CaAgIn4 in Cmcm was studied in revTPSS, where its cell volume per atom equals 24.0 A^3/atom.